Formula, Space group, System, Method, Remark, Formation energy from the elements [eV/atom]
Co₉Ir, P6̄m2, -, HSE06, doubtful: the cell isn't fully relaxed, -0.1
Br₂INa, P6₃/mmc, -, r2SCAN+D3(BJ), -, -1.1
Mg₄Pd₃Pt₅Zr₄, Cm, -, LDA, doubtful: it includes the strain energy of another functional's geometry, -0.9
Li₂S₂SeSn, Cmc2₁, -, HSE06, -, -1.0
Fe₂HfNi₃, Imm2, -, r²SCAN, -, -0.2
MgHg3S3Se, R3m, -, GGA-PBEsol, -, -0.5
Rh₄Sm₃Y, Im3̄m, -, GGA-PBEsol, -, -0.5
Mg₂Sr₃, P4/mmm, -, MS-PBEl, doubtful: it includes the strain energy of another functional's geometry, 0.0
Ge₂Ru₃Ta, P4/mmm, -, HSE06, doubtful: it includes the strain energy of another functional's geometry, -0.4
Ag₃BGa₂O₁₂Zn₆, I222, -, GGA-PBEsol, -, -1.4
CaScInO4, Cmc21, -, BEEF-vdW, doubtful: it includes the strain energy of another functional's geometry, -2.7
HfNb3CN2, Imm2, -, N12, doubtful: it includes the strain energy of another functional's geometry, -1.0
B₅N₄P, Imm2, -, LAK, doubtful: it includes the strain energy of another functional's geometry, -0.8
CoZr₄, Ibam, -, GAM, doubtful: it includes the strain energy of another functional's geometry, 0.0
InSe₃, P1, "two-dimensional crystal, 1 monolayer", r2SCAN+D3(BJ), -, -0.3
Co₇Ni₅Pd₄, Pmm2, -, HSE06, doubtful: the cell isn't fully relaxed, -0.2